ferroelectric orthorhombic hafnium dioxide | PW91 (remark: doubtful: it includes the strain energy of another functional's geometry) | ΔE (vs. P21/c phase): 21.63 meV/atom